With PBEsol, we obtain for tetragonal O2SbY2 (I4/mmm) a formation energy per atom of -2.8 eV atom⁻¹.
Calculations on hexagonal ordered Hf0.5Zr0.5N (P6_3/mmc) with LDA yield a formation energy per atom of -2.2 eV atom⁻¹.
With r2SCAN, we obtain for monoclinic O11SbScTi4 (Cm) a formation energy per atom of -3.0 eV atom⁻¹.
With LDA, we obtain for triclinic Br5ClInSr2Tl (P1) (remark: doubtful: it includes the strain energy of another functional's geometry) a formation energy per atom of -1.8 eV atom⁻¹.
Calculations on hexagonal Cr3N (P6_322) with MS-B86bl yield a formation energy per atom of 0.0 eV atom⁻¹.
Calculations on orthorhombic ordered Sn0.125Ge0.125Si0.75 (Amm2) with PET-OMat-S (machine-learned potential) yield a formation energy per atom of 0.1 eV atom⁻¹.
With rVV10, we obtain for monoclinic BGa2NP2 (Cm) (remark: doubtful: it includes the strain energy of another functional's geometry) a formation energy per atom of -0.3 eV atom⁻¹.
Calculations on cubic Be4GaIr (F-43m) with MS2 (remark: doubtful: it includes the strain energy of another functional's geometry) yield a formation energy per atom of -0.4 eV atom⁻¹.
Calculations on trigonal Ca2MgSe3 (P-3m1) with PET-OMAD-S (machine-learned potential) yield a formation energy per atom of -1.8 eV atom⁻¹.
Calculations on Cd5S2Te3 (I-4m2) with LAK yield a formation energy per atom of -0.7 eV atom⁻¹.
Calculations on trigonal Cd3Hg2MgTe6 (P3m1) with MACE-MPA-0 (machine-learned potential) yield a formation energy per atom of -0.5 eV atom⁻¹.
With PBEsol+D3(BJ), we obtain for orthorhombic AlGa2PSb2 (Imm2) (remark: doubtful: it includes the strain energy of another functional's geometry) a formation energy per atom of -0.1 eV atom⁻¹.